Calculated properties

TiHfZn2N4 [Pm]
functional: DD-RSH-CAM with spin-orbit coupling
calculated E_gap: 2.9 eV

Ti2Zr7O9 [P-62m]
functional: r²SCAN+U
D_calc: 6.52 g/cc
energy above the lowest-energy combination of other phases: 71 meV atom⁻¹
N(EF): 0.03 per eV per atom

WO3 [P6_3/m]
functional: r²SCAN+U
electronic contribution to the dielectric constant: 3.41
lowest zone-center optical phonon frequency: 37 cm-1
maximum phonon frequency ω_max at Γ (with NAC): 1057 cm-1
wavenumber of the lowest infrared-active vibration: 98 cm-1
zero-frequency birefringence: 0.51
experimental value: WO3 (P21/c): electronic permittivity = 5 (300 K)

AlGe2S4 [Fd-3m]
functional: r²SCAN+rVV10
D_calc: 3.54 g/cc
energy above the lowest-energy combination of other phases: 193 meV atom⁻¹
cohesive energy of the solid: 3.92 eV per atom
N(EF): 0.57 per eV per atom

AuCdAgGeTe4 [I-4], (001) surface
functional: DFT (r2SCAN)
E_surf: 0.3 J/m^2

BaLaScZrO6 [C2/m]
functional: DFT (LDA)
E_f: -3.7 eV per atom

Mn3Ir [P63/mmc]
functional: DFT (r2SCAN)
bulk modulus B: 136 GPa

Sn2SrS3 [Imm2]
functional: hybrid DFT (HSE06)
calculated direct gap Eg^dir: 0.72 eV
calculated E_gap with SO coupling: 0.67 eV